We ran r2SCAN molecular dynamics on a recoiling W atom in WS2 (2H polytype, bonded to 6 S, 150-atom cell at 0 K, at r2SCAN+rVV10's lattice, kicked along [-1 0.5 0.5 0.29], 24° from pointing at a bonded neighbour, on a line that passes 1.0 Å from the S atom 2.2 Å ahead, one trajectory after a recoil of 20.6 eV) and found that its E_kin of the PKA at 10.19 fs is 17.51 eV, its E_kin of the PKA at 12.81 fs is 15.84 eV, its E_kin of the PKA at 18.51 fs is 12.00 eV, its E_kin of the PKA at 28.21 fs is 7.86 eV, its E_kin of the PKA at 41.76 fs is 6.12 eV and its E_kin of the PKA at 64.7 fs is 4.99 eV.